ZnCN₂ (space group I4̄2d), ε_[110] = -1%, uniaxial by DD-r2SCANH => calculated minimum direct band gap 6.536 eV
CaPtGeSi₂ (space group I4mm) by GGA-PBEsol => bulk elastic modulus 105 GPa
ZnSiN2 (space group I-42d) by GGA-PBEsol => second-order elastic constant C13 167.9 GPa, second-order elastic constant C33 302.7 GPa, second-order elastic constant C44 171.8 GPa, Poisson's ratio (Hill) 0.261, polycrystalline longitudinal elastic wave velocity vl 8.686 km/s, transverse elastic wave velocity in the polycrystal 4.942 km/s
MgCdSi2Sb2As2 (space group C2) by PET-OMAD-S (machine-learned potential) => volume per atom 26 Å³ per atom
Pb5SnS4Se2 (space group P-3m1), -1.2% biaxial strain in the (11-20) plane by LC-ωPBE => calculated band-gap energy 4.1 eV
InGa2AlAs4 (space group Pmm2), +0.8% biaxial strain in the (100) plane by r²SCAN => strain energy 1.420 meV/atom, mean in-plane stress σ∥ (positive = tensile) 1.168 GPa
MgGaNO (space group Pca2₁) by PBE0 => calculated minimum direct band gap 4.149 eV
CdTl₄Sb₄Se (space group R3m) by vdW-DF2 (remark: without LO-TO splitting) => highest-frequency Γ mode without LO–TO splitting 131 1/cm
ordered In₀.₄Al₀.₆P₀.₂As₀.₈ (space group I4̄m2), external pressure of 8 GPa by PBEsol+D3(BJ) => volume per atom 22 Å³ per atom
CdAlBiTe (space group R3m) by mBJ => conduction-band effective mass 0.05 m0
LiScO₂ (space group I4₁/amd), in the LiAlO₂ lattice by r²SCAN => calculated band-gap energy 3.8 eV
BeHg3S4 (space group I-42m) by r2SCAN+D3(BJ)-ATM => conduction-band effective mass 0.11 m0